DFT results

## clean GaN(0001)-(2×2) with Ga adatoms, neutral Sb atom on N's site, lateral cell area of 1.05 nm²
r²SCAN+rVV10 results
remark: a structure isn't fully relaxed; includes a rearrangement of the surface; its electronic state is in doubt
average Sb–host bond length for Sb in the second atomic layer: 2.59 Å